[PBEsol on HSE06 geometries] Hf1 O4 Si1 [I41/amd, no. 141], vacancy–P defect pair (v(O)–P(Si)), charge 0, spin 1/2, about Cs symmetry, nucleus: Hf with 7 O at 2.11 to 2.28 Å, 3.58 Å from the atom with the most spin (remark: this charge is never the stable one): N↑ − N↓ in the atom's Voronoi cell = 0.197 electrons
[r2SCAN on HSE06 geometries] 4H-SiC [P63mc, no. 186], Os dopant on a Si site (Os(Si)), 4H polytype, charge +2, spin 1, on the quasi-cubic site of Si, about C3v symmetry, nucleus: C with 4 Si at 1.87 to 1.90 Å, 3.64 Å from the atom with the most spin, mean of 6 alike: N↑ − N↓ in the atom's Voronoi cell = 0.006 electrons
[r2SCAN on HSE06 geometries] diamond-cubic Ge, N–In defect pair (N(Ge)–In(Ge)), at the measured lattice, charge -1, spin 1/2, about C3v symmetry, nucleus: In with 1 N at 2.32 Å and 3 Ge at 2.60 Å, part of the defect, 3.46 Å from the atom with the most spin (remark: the cell is far too small for this state; sensitive to the k-mesh): N↑ − N↓ in the atom's Voronoi cell = 0.019 electrons
[PBEsol on HSE06 geometries] h-BN [P63/mmc], Al on B's site next to B on N's site, at the measured lattice, charge +1, spin 1/2, about Cs symmetry, nucleus: Al with 3 N at 1.77 to 1.99 Å, part of the defect, 2.19 Å from the atom with the most spin: N↑ − N↓ in the atom's Voronoi cell = 0.115 electrons
[hybrid DFT (HSE06)] wurtzite AlN [P63mc, no. 186], Zr–C defect pair (Zr(Al)–C(N)), charge -1, spin 1/2, about Cs symmetry, nucleus: Zr with 4 N at 2.09 to 2.78 Å and 1 C at 2.14 Å, part of the defect and with the most spin: N↑ − N↓ in the atom's Voronoi cell = 0.489 electrons, N_s↑ − N_s↓ in the atom's PAW sphere = 0.034 electrons, site-projected net spin of p character (PAW sphere) = -0.002 electrons, N_d↑ − N_d↓ in the atom's PAW sphere = 0.333 electrons, f-projected spin magnetization within the atom's PAW sphere = 0.001 electrons
[hybrid DFT (HSE06)] sinoite (Si2N2O), O–C defect pair (O(N)–C(N)), charge +1, spin 1/2, about C1 symmetry, nucleus: Si with 1 O at 1.62 Å, 2 N at 1.71 to 1.73 Å and 1 C at 1.82 Å, 1.82 Å from the atom with the most spin: N↑ − N↓ in the atom's Voronoi cell = 0.013 electrons, N_s↑ − N_s↓ in the atom's PAW sphere = -0.004 electrons, site-projected net spin of p character (PAW sphere) = -0.006 electrons, N_d↑ − N_d↓ in the atom's PAW sphere = 0.008 electrons
[DD-PBE0 on HSE06 geometries] HfO2 [Pca21], La on Hf's site, charge +1, spin 1, about C1 symmetry, nucleus: Hf with 7 O at 2.02 to 2.30 Å, 5.13 Å from the atom with the most spin, mean of 2 alike (remark: a lower, rearranged state exists; the defect's images may have set the spin's place; the electron may be partly the host's own): N↑ − N↓ in the atom's Voronoi cell = -0.011 electrons
[hybrid DFT (HSE06)] zinc-blende SiGe, Pd dopant on a Si site (Pd(Si)), an ordered alloy, charge -1, spin 1/2, about C1 symmetry, nucleus: Ge with 3 Si at 2.38 to 2.41 Å and 1 Pd at 2.42 Å, 2.42 Å from the atom with the most spin (remark: not the lowest state that a search found; the ground state is unsure; sensitive to the k-mesh): N↑ − N↓ in the atom's Voronoi cell = 0.205 electrons, N_s↑ − N_s↓ in the atom's PAW sphere = 0.029 electrons, site-projected net spin of p character (PAW sphere) = 0.095 electrons